First-principles data

Compound	Symmetry	System	Method	Remark	Result
Sn(S0.8705Te0.1295)2	P-3m1, #164	configurationally random alloy	DFT-HSE06	-	computed band gap including spin-orbit coupling 1.42 eV
(100) Cu2SrO2 surface	I41/amd, #141	terminated by a half-occupied layer of Cu, with SrCuO2 beneath, from the bulk band edges	DFT-HSE06	-	ionization potential (IP) 4.41 eV
fluoro-tremolite Mg5Ca2Si8O22F2	-	-	DFT-r2SCAN	-	formation energy -3.20 eV atom⁻¹
La6BO6N3	Cmcm	(100) surface, ending in La6BO6N3 over La6BO6N3, from the bulk band edges	DFT-HSE06	-	electron affinity (EA) 1.54 eV
baddeleyite-type HfO2	-	H in an interstitial position paired with In on the Hf site (H(i)–In(Hf))	DFT-HSE06	-	metastable (0/-) defect level above the top of the valence band 5.59 eV; metastable (0/-) defect level below the bottom of the conduction band 0.09 eV; metastable (-/2-) defect level above the top of the valence band 3.12 eV; metastable (-/2-) defect level below the bottom of the conduction band 2.57 eV
InSiTe3	P-31m, #162	I on the Te site (ITe)	r2SCAN+rVV10 with HSE06 band edges	further charges may be stable	(+/0) defect level above the top of the valence band 0.94 eV; (+/0) defect level below the bottom of the conduction band 0.02 eV
Ag2MgSnS4	P-42m	neutral Sn vacancy, Sn-rich	DFT-r2SCAN	-	total moment difference (final − initial) 0.0 Bohr magnetons
Ba2InO3F	P4/nmm	(102) surface, ending in O over In (out of InO), half a plane of Ba, O, O (out of InO) and F	DFT-r2SCAN	-	change in distance of the outermost O atoms from the slab midplane on relaxation 0.07 Å